## cubic dirubidium telluride
GW (G0W0 from LDA) results
computed VBM–CBM gap: 3.29 eV
measured: Rb2Te (phase not stated): band gap = 3.3 eV

## rock-salt HfC (Fm-3m), at 12 GPa
PBE+SOC results
computed VBM–CBM gap: 0.00 eV